{"formula": "bare (111)-oriented rhodium surface", "case": "surface Rh atom (bonded to H and 9 Rh; level with the adsorbate-free surface's top heavy atom; one of 2 alike) beside reacted BuSH (split into C4H9S (on Rh) and H (on Rh)), surface coverage 1.01 nm⁻²", "xc": "r2SCAN+rVV10", "remark": "other products may be lower", "bond length Rh-H [Å]": 1.84, "shortest bond length Rh-Rh [Å]": 2.62, "longest bond length Rh-Rh [Å]": 2.75}